transition-state theory on r2SCAN+rVV10 predicts that the reaction [C3H7O]* + Hf(NMe2)4 → NMe2* + [C3H7O]Hf(NMe2)3 (Hf(NMe2)4 = tetrakis(dimethylamido)hafnium) at a full inhibitor layer of isopropanol (bound by iPrOH → C3H7O* + ½ H2; 3.4 per nm²) on clean Cu(111) (lateral cell area 1.48 nm², under 10 Pa of gas) (remark: not checked against measurements; from a constrained structure, not a true saddle; with estimated vibrations) has a Arrhenius activation energy of the reaction from the adsorbed state (250 °C) of 0.83 eV, a log10 of the prefactor of the reaction from the adsorbed state in s⁻¹ (250 °C) of 9.9, a log10 of the rate constant of the reaction from the adsorbed state in s⁻¹ (250 °C) of 1.9, a log10 of the reverse rate constant in s⁻¹ (250 °C) of 3.7 and a log10 of the reaction probability per collision (250 °C) of -12.1.

transition-state theory on r2SCAN+rVV10 gives the reaction [C9H21NO3Si]H* + Hf(NMe2)4 → [C9H21NO3Si]Hf(NMe2)3* + HNMe2 (Hf(NMe2)4 = tetrakis(dimethylamido)hafnium) at a full inhibitor layer of (3-aminopropyl)triethoxysilane (bound by APTES → SiC9H22NO3* + H*; 1.7 per nm²), less one molecule per cell, on amorphous Si3N4 surface with 4.3 NH2 nm⁻² and 4.3 NH nm⁻² (lateral cell area 1.16 nm², under 10 Pa of gas) (remark: not checked against measurements; its edge-sharing tetrahedra may be unusually reactive; one patch of a glass that a learned potential made; the slab has a lower form; with estimated vibrations) a log10 of the prefactor of the reaction from the adsorbed state in s⁻¹ (250 °C) of 13.1 and a log10 of the rate constant of the reaction from the adsorbed state in s⁻¹ (250 °C) of -2.3.

RPBE//r2SCAN+rVV10 predicts that the reaction O-H* + Ru(PhEt)(Et-chd) → O-Ru(Et-chd)(PhEt·H)* (Ru(PhEt)(Et-chd) = (1-ethyl-1,4-cyclohexadiene)(ethylbenzene)ruthenium) on TiN(111) with θ(O) = 1 at the next N sites and θ(H) = 1/3 on top of the O (cell footprint 0.93 nm²) (remark: r2SCAN+rVV10 missed its lab check on barriers; a higher saddle may lie on the way; a structure isn't fully relaxed; crowded by its periodic images) has an activation barrier (from the adsorbed state) of 1.70 eV and a transition-state energy (relative to the separated reactants) of 2.20 eV.

rev-vdW-DF2//r2SCAN+rVV10 predicts that tris(methylcyclopentadienyl)yttrium adsorbed on a full inhibitor layer of aniline (bound by aniline → C6H6N* + ½ H2; 2.7 per nm²), less one molecule per cell, on clean W(110) (cell footprint 1.48 nm²) (remark: not checked against measurements) has a molecular adsorption energy (negative if bound) of -1.32 eV.

r2SCAN+rVV10 predicts that the reaction Ru(EtCp)2 → C14H17Ru* + H* (by C-H scission; Ru(EtCp)2 = bis(ethylcyclopentadienyl)ruthenium) at a full inhibitor layer of 1,3-diisopropylimidazol-2-ylidene (bound by IiPr → C9H15N2* + ½ H2; 1.9 per nm²) on clean Ru(0001) (cell footprint 1.57 nm²) has a reacting C-H distance at the transition state of 1.41 Å, a reacting H-Ru distance at the transition state of 2.34 Å and a reacting C-Ru distance at the transition state of 2.35 Å.

transition-state theory on ωB97M-V//r2SCAN+rVV10 gives the reaction [C4H9S]* + Ru(tmm)(CO)3 → [C4H9S]Ru(tmm)(CO)2* + CO (Ru(tmm)(CO)3 = tricarbonyl(trimethylenemethane)ruthenium) at a full inhibitor layer of butanethiol (bound by BuSH + OH* → C4H9S* + H2O; 5.8 per nm²) on hydroxylated hexagonal La2O3(0001) (10.0 OH/nm²) (lateral cell area 1.20 nm², under 10 Pa of gas) (remark: not checked against measurements; from a constrained structure, not a true saddle; the slab has a lower form; the surface has many forms, and lower ones may exist; with estimated vibrations) a log10 of the rate constant of the reaction from the adsorbed state in s⁻¹ (250 °C) of -46.8.

rev-vdW-DF2//r2SCAN+rVV10 predicts that the reaction [C4H9S]* + GaMe3 → Me* + [C4H9S]GaMe2 (GaMe3 = trimethylgallium) at a full inhibitor layer of butanethiol (bound by BuSH + OH* → C4H9S* + H2O; 3.3 per nm²) on non-crystalline HfO2 with 6.7 surface OH groups per square nanometer (cell footprint 1.19 nm²) (remark: not checked against measurements; one patch of a glass that a learned potential made) has a reaction energy (from the separated reactants to the separated products) of 0.75 eV.

transition-state theory on rev-vdW-DF2//r2SCAN+rVV10 gives the reaction O-H* + Ru(tmm)(CO)3 → O-Ru(CO)3(tmm·H)* (Ru(tmm)(CO)3 = tricarbonyl(trimethylenemethane)ruthenium) at a full inhibitor layer of phenylphosphonic acid (bound by PhPO3H2 + OH* → PC6H6O3* + H2O; 3.4 per nm²), less one molecule per cell, on non-crystalline SiO2 with 4.1 surface OH groups per square nanometer (lateral cell area 1.45 nm², under 10 Pa of gas) (remark: not checked against measurements; one patch of a glass that a learned potential made; the product can fall back, so it assumes a further step that takes 1 s; the slab has a lower form; with estimated vibrations) a log10 of the net rate per site in s⁻¹, ignoring competing reactions (150 °C) of -19.7, a log10 of the net rate per site in s⁻¹, ignoring competing reactions (250 °C) of -18.7 and a log10 of the net rate per site in s⁻¹, ignoring competing reactions (350 °C) of -18.0.

transition-state theory on rev-vdW-DF2//r2SCAN+rVV10 predicts that the reaction O-H* + MoO2Cl2 → O-MoO2Cl* + HCl at a full inhibitor layer of acetylacetone (enol) (bound by Hacac + OH* → C5H7O2* + H2O; 2.8 per nm²) on OH-terminated wz-CoO(0001), 5.7 bridge-bonded OH per nm², a model for cobalt's native oxide (lateral cell area 1.40 nm², under 10 Pa of gas) (remark: not checked against measurements; from a constrained structure, not a true saddle; the top may be a constrained point on the way into the layer; the true top may be higher; this method nearly closes the oxide's gap; with estimated vibrations) has a log10 of the net rate per site in s⁻¹, ignoring competing reactions (250 °C) of -3.9, a log10 of the net rate per site in s⁻¹, ignoring competing reactions (400 °C) of -0.3 and a log10 of the net rate per site in s⁻¹, ignoring competing reactions (550 °C) of 1.8.

optB88-vdW//r2SCAN+rVV10 gives the reaction O-H* + Si(nPr)Cl3 → O-Si(nPr)Cl2* + HCl (Si(nPr)Cl3 = trichloro(propyl)silane) on non-crystalline Al2O3 with 7.2 surface OH groups per square nanometer (cell footprint 1.11 nm²) (remark: r2SCAN+rVV10 missed its lab check on barriers; a lower path may exist; an adduct forms first, over the path's highest saddle; one patch of a glass that a learned potential made; the slab has a lower form) a transition-state energy of an earlier step on adsorption (relative to the separated reactants) of -0.67 eV.

r2SCAN+rVV10 predicts that the reaction MoO2Cl2 → MoO2Cl* + Cl* at a full inhibitor layer of aniline (bound by aniline → C6H6N* + H*; 3.6 per nm²) on adsorbate-free (111) surface of CoSi2 whose outermost trilayer is Si-Co-Si (cell footprint 1.10 nm²) (remark: not checked against measurements; from a constrained structure, not a true saddle; the inhibitors move aside, over an unknown barrier; the top may be a constrained point on the way into the layer) has a transition-state energy (relative to the separated reactants) of 0.23 eV and a shift of the transition-state energy by the inhibitor (inhibited less uninhibited surface, each at its best site) of 3.51 eV.

transition-state theory on optB88-vdW//r2SCAN+rVV10 predicts that tricarbonyl(trimethylenemethane)ruthenium adsorbed on a full inhibitor layer of aniline (bound by aniline + OH* → C6H6N* + H2O; 2.7 per nm²) on a-MoO3 with 4.1 OH/nm² (Mo native oxide model) (cell footprint 1.46 nm²) (remark: not checked against measurements; one patch of a glass that a learned potential made; with estimated vibrations) has a Arrhenius activation energy of molecular desorption (250 °C) of 0.91 eV, a log10 of the rate constant of molecular desorption in s⁻¹ (150 °C) of 6.6, a log10 of the rate constant of molecular desorption in s⁻¹ (250 °C) of 8.7 and a log10 of the rate constant of molecular desorption in s⁻¹ (350 °C) of 10.1.